Calculated properties

ZrVCu$_2$Ga$_4$ (space group P4mm)
functional: DFT-r2SCAN
V/N: 15.2 Å3/atom

Ta$_2$Co$_3$NiSi$_6$ (space group R3m), under 6 GPa
functional: DFT-r2SCAN
volumetric change: -2.942 %

Rh$_5$Ni (space group Cmmm)
functional: DFT-r2SCAN
θ$_D$^el: 472.7 K

AuGaSnSe$_4$ (space group I$\bar{4}$)
functional: evGW0@PBEsol
theoretical E$_g$: 1.21 eV

Ge$_2$H$_6$O$_2$S (space group Cmcm)
functional: r2SCAN+D3(BJ)
hole effective mass (harmonic mean over directions): 1.442 mₑ

InGa$_6$Sb$_5$As$_2$ (space group R3m)
functional: MACE-MPA-0 (machine-learned potential)
wavenumber of the lowest-lying optical phonon at the Brillouin zone centre (negative if imaginary): 24.70 cm⁻¹

Fe$_3$CoPt$_4$ (space group C2/m)
functional: r2SCAN-L
density of electronic states g(E) within roughly 0.2 eV on either side of the Fermi level: 0.545 states/eV per atom
spin polarization ratio near the Fermi energy: -34.14 %
largest local spin magnetic moment μ$_{spin}$: 3.027 μ_B

C11H20N2S3 (space group P1)
functional: SevenNet-0+D3(BJ) (machine-learned potential)
wavenumber of the lowest-lying optical phonon at the Brillouin zone centre (negative if imaginary): 52.12 cm⁻¹

TiVO$_3$ (space group Pm$\bar{3}$m)
functional: DFT-r2SCAN
remark: not the ground state
density of electronic states g(E) within roughly 0.2 eV on either side of the Fermi level: 0.635 states/eV per atom
spin polarization ratio near the Fermi energy: 99.99 %
largest local spin magnetic moment μ$_{spin}$: 2.753 μ_B

Ta$_6$W$_5$Mo (space group Immm)
functional: MACE-MPA-0 (machine-learned potential)
K$_0$: 291 GPa

VWS2Se2 (space group P-3m1)
functional: rVV10
net magnetization: 0.14 Bohr magnetons per atom

Mg$_2$Mo$_3$O$_8$ (space group C2/m)
functional: DFT-PBEsol
K$_0$: 166 GPa